Computed values

NaSbTeSe (space group P2/m) | PW91 | m_e* 0.16 m₀
CoNiAl₂ (space group P4/mmm), (1 1 0) face, 8.2 Å thick film | LDA (remark: doubtful) | WF 4.85 eV
AlCu (space group R3̄m), (112̄0) face, 8.3 Å thick film | PBE (remark: doubtful) | density of electronic states g(E) within roughly 0.2 eV on either side of the Fermi level 0.484 states/eV per atom
HgCdZn₂S₄ (space group P3m1), Ga-on-Zn substitution (site 2 of 2), 1 in every 8 substituted | r2SCAN | ΔE_sub 1.39 eV
NaCuSe (space group P4/nmm), (100) surface, 8.1 Å film | PBEsol | conduction band minimum below the vacuum level 3.17 eV
Hf₄NbC₅ (space group I4/mmm), (1 1 0) face, 4.6 Å thick film | r2SCAN (remark: doubtful: it includes the strain energy of another functional's geometry) | surface energy γ 1.93 J m-2
tetragonal thallium indium diselenide, (1 0 1) face, 7.8 Å thick film | PBEsol | average nearest-neighbor distance 2.685 angstrom | extent of the slab's atomic coordinates along the surface normal 6.104 angstrom | shortest interatomic contact 2.438 angstrom
MoGeSi (space group I4mm), (1 1 0) face, 11.6 Å thick film | PBEsol | WF 4.17 eV
potassium tetrachloroplatinate (K₂PtCl₄) (space group P4/mmm) | PBE | calculated largest eigenvalue gap in the neighborhood of the Fermi level 1.812 eV | calculated occupied-unoccupied gap 1.812 eV
InGa₂PSb₂ (space group I4̄m2), (1 0 0) face, 4.3 Å thick film | PET-OMat-S (machine-learned potential) | surface energy γ 0.34 J m-2
VPtNi (space group Imm2), (1 0 0) face, 4.0 Å thick film | PBEsol | surface energy γ 2.74 J m-2
Ta₃WO₈ (space group C2/m) | rSCAN (remark: doubtful: it includes the strain energy of another functional's geometry) | ΔH_f -2.64 eV atom⁻¹
Cd₃HgTe₄ (space group Pm3̄m) | PBE (remark: doubtful) | density of electronic states g(E) within roughly 0.4 eV on either side of the Fermi level 0.369 states/eV per atom
Ga₃PAsSb (space group P3m1), Te-on-Sb substitution, 1 in every 4 substituted | PBEsol | density of electronic states g(E) within roughly 0.4 eV on either side of the Fermi level 0.150 states/eV per atom
KCuH3 (space group I4/mcm), Rb substituting for K, 1 in 8 | r2SCAN | a 5.851 angstrom | unit-cell edge length c 6.936 angstrom | average distance from the dopant site to its 12 nearest neighbors 2.897 angstrom | ΔV/V (per-atom volumes) 1.723 %
In₂AlPAs₂ (space group Cm), neutral Al vacancy, 30-atom host supercell | PBEsol | mean outward displacement of first-shell atoms from the defect site -0.236 angstrom | maximum host-atom displacement 0.396 angstrom